Compound & Symmetry & System & Theory & Remark & Result & measured \\
\hline
NaHSe & Ama2 & neutral Se vacancy, 24-atom cell & HSE06 & - & computed widest gap near the Fermi level 3.888 eV; computed gap between filled and empty levels 3.888 eV & - \\
ScAg8 & No. 139 & point defect Sc(Ag) (q = 0) (next to 11 Ag and 1 Sc), Ag-rich limit, 27-atom supercell & PBEsol & - & formation energy 0.11 eV & - \\
Nb5Mn4Ru & No. 123 & (110) facet, 6.5 Å thick & PBEsol & - & surface energy 2.78 J/m2 & - \\
Ti2PBi & No. 194 & (11-20) facet, 5.4 Å thick & r²SCAN+SOC & - & work function 4.31 eV & - \\
CaThI6 & No. 148 & - & r2SCAN & - & lattice constant a 7.681 Å; lattice constant c 21.25 Å & - \\
NiRhF6 & No. 148 & point defect O(F), 4.17% O doping & optB88-vdW & - & largest spin moment on one atom 1.704 μB & - \\
Cu2In2SeS3 & No. 5 & - & PBEsol & - & volume 21.5 Å³/atom & - \\
LiCdPSe4 & No. 82 & - & rVV10 & doubtful: it includes the strain energy of another functional's geometry & formation energy -0.43 eV/atom & - \\
Be2Ge2P3As & No. 5 & point defect B(Be), 1 of 8 replaced & r2SCAN & doubtful & substitution energy 1.58 eV & - \\
Sr5Mg & No. 155 & point defect La(Sr) (next to 3 Mg and 9 Sr), 1 of 20 replaced & PET-OMat-S (machine-learned potential) & - & substitution energy 0.41 eV & - \\
In2GaPAs2 & No. 1 & point defect V(Ga) (q = 0), 36-atom supercell, elemental reference states & PET-OMat-S (machine-learned potential) & - & formation energy 3.19 eV & - \\
ThOI2 & No. 160 & nanosheet, layer count 4 & r²SCAN+D3(BJ)-ATM & - & ionization potential 6.04 eV & - \\
TaGaOCl4 & C2 & sheet, 2 layers & PBEsol & - & electron effective mass 0.66 m_e & - \\
ScPd5Sb & No. 123 & point defect Sc(Sb) (q = 0), 28-atom supercell, elemental reference states & PET-MAD-S 1.6 (machine-learned potential) & - & formation energy -0.30 eV & - \\
MgSc4AgZn2 & No. 166 & - & PBEsol & without LO-TO splitting & highest zone-center phonon 287 cm-1 & - \\
TiPtSe4 & - & point defect Nb(Ti) in a sheet, 1 of 6 replaced & PBEsol & - & substitution energy 1.24 eV & - \\
SrPb4Se5 & No. 71 & (010) facet, 12.2 Å thick & r2SCAN & - & surface energy 0.25 J/m2 & - \\
Mg2Cd3Te5 & No. 5 & (100) facet, 20.4 Å thick & PBEsol & - & electron affinity 4.25 eV & - \\
L12 Pt3In & No. 221 & (311) facet, 7.2 Å thick & HSE06 & - & computed band gap 0.00 eV & bulk Pt3In (Cu3Au type, Pm-3m): band gap = 0 eV (a metal, no gap) \\
Pd7AlGe2 & No. 139 & (100) facet, 8.0 Å thick & PBEsol & - & work function 4.76 eV & - \\
AgCu9 & No. 123 & (101) facet, 5.1 Å thick & HSEsol & - & work function 4.39 eV & - \\
MoRuGe2 & No. 4 & - & r2SCAN & - & formation energy -0.15 eV/atom & - \\
Mo3Co5 & No. 65 & - & SCAN+rVV10 & doubtful: it includes the strain energy of another functional's geometry & formation energy 0.21 eV/atom & - \\
SrAs & No. 71 & (100) facet, 6.9 Å thick & rev-vdW-DF2 & - & work function 3.22 eV & - \\